First-principles data

Q: What does r²SCAN give for LuCu$_2$O$_4$ (#88) (+1% uniaxial strain along [001])?
A: The cell length a is 5.559 Å, the unit-cell parameter c is 9.605 Å, the D$_{calc}$ is 8.192 g/cm3, the average nearest-neighbor distance ⟨d$_{NN}$⟩ is 1.938 Å, the shortest bond length from O to its first coordination sphere is 1.875 Å and the first-shell O bond distance (max.) is 1.906 Å.

Task: estimate the BEEF-vdW result for C12H10O2 (P21/c).
Answer: calculated bandgap 2.49 eV